Simulation summary

Compound & System & Method & Remark & Result \\
\hline
clean Mo(110) & surface Mo atom (bonded to H and 10 Mo, and to C of the adsorbate; level with the adsorbate-free surface's top heavy atom; one of 2 alike) beside intact adsorbed MgCp2, at a coverage of 0.89/nm² & r2SCAN on r2SCAN+rVV10 geometries & partly dissociated, with a bond stretched by over 18% & ground-state partial charge on Mo from Bader analysis 0.14 e; Mo Bader charge (core-hole state, incl. hole charge) -0.32 e \\
amorphous InGaZnO4 (cooled at 270 K/ps) & O atom (bonded to 1 In, 1 Ga and 1 Zn; 3.59 Å from the defect) at interstitial H (charge +1; as a hydroxyl; nearest metals Ga at 2.3 Å, Zn at 2.5 Å, Zn at 2.7 Å, In at 2.8 Å and In at 3.5 Å) & r2SCAN & such values missed their lab check; a learned potential made the glass; includes a lasting rearrangement of the glass & NQCC C_Q for ¹⁷O 4.12 MHz; asymmetry parameter η of the electric field gradient tensor 0.66 \\
HfCl4 on clean W(110) & non-dissociative adsorption, θ = 0.88 nm⁻² & rev-vdW-DF2 & the same calculation in r2SCAN+rVV10 missed its lab check & adsorbate binding energy E_b (more negative = stronger binding) -2.78 eV \\
bare monoclinic HfO2(-111) & Xe atom (bonded to Hf of the surface) of reacted XeF2 (split into Xe (on Hf) and 2 × F (on Hf)), coverage 0.76 per nm² & r2SCAN ΔSCF on r2SCAN+rVV10 geometries & not checked against measurements; other products may be lower & XPS chemical shift of Xe 3d5/2 vs. Xe bonded to 2 F in XeF2(g) -3.80 eV; Xe 3d5/2 CLS in the initial-state approximation, relative to Xe bonded to 2 F in an isolated XeF2 molecule -2.61 eV; Xe 3d5/2 core-level shift minus its initial-state part, relative to Xe bonded to 2 F in gas-phase XeF2 -1.19 eV \\
amorphous SiO2 film surface with an areal OH density of 4.1/nm² & reaction O-[C3H9Si]* + HfI4 → O-HfI3* + [C3H9Si]I at a full inhibitor layer of (dimethylamino)trimethylsilane (bound by SiMe3(NMe2) + H* → SiC3H9* + C2H7N; 2.8 per nm²), less one molecule per cell,, 1.45 nm² periodic slab, gas held at 10 Pa & transition-state theory on r2SCAN+rVV10 & not checked against measurements; an unconfirmed saddle; one patch of a glass that a learned potential made; the slab has a lower form; with estimated vibrations & log10 of the prefactor of the reaction from the adsorbed state in s⁻¹ at 250 °C 13.1; log10 of the forward rate constant from the adsorbed state (s⁻¹) at 250 °C -9.1 \\
β-Si3N4(0001) with 6.0 Si-H and 6.0 NH per nm² & reaction N-H* + HfCl4 → N-HfCl3* + HCl, 1.50 nm² cell & ωB97M-V//r2SCAN+rVV10 & r2SCAN+rVV10 missed its lab check on barriers; a lower path may exist & activation energy from the adsorbed state 2.27 eV; TS energy relative to separated reactants 1.54 eV \\
clean Ru(0001) & Cl atom (in Cl2Si; bonded to Si) of reacted Si2Cl6 (split into ClSi (on Ru), 3 × Cl (on Ru) and Cl2Si (on Ru)), at a coverage of 0.99/nm² & r2SCAN ΔSCF on r2SCAN+rVV10 geometries & not checked against measurements; other products may be lower & BE(Cl 2p3/2) + Φ(adsorbate-free surface) − BE(Cl 2p3/2, Cl bonded to Si in Si2Cl6 gas) -2.35 eV; initial-state contribution to the Cl 2p3/2 core-level shift relative to Cl bonded to Si in gas-phase Si2Cl6, with the work function of the adsorbate-free surface added -0.22 eV; final-state term of ΔBE(Cl 2p3/2) vs. Cl bonded to Si in gas-phase Si2Cl6, after adding the work function Φ of the adsorbate-free surface -2.13 eV \\
added fluorine atom in amorphous MoN & in one cell, at the most stable site, with nearby atoms Mo 2.14, Mo 2.16, N 2.53 Å away, without zero-point energy & RPBE on rescaled r2SCAN geometries & not checked against measurements; a learned potential made the glass & solution energy E_sol at the lowest-energy site (per atom, referenced to F2 gas) -2.79 eV \\